First-principles data

crystal & symmetry & theory & remark & mixing enthalpy with respect to I41/amd TiO2 and I41/amd HfO2 [meV per atom] \\
\hline
Hf3TiO8 & C222 & LAK & doubtful: it includes the strain energy of another functional's geometry & 14.52 \\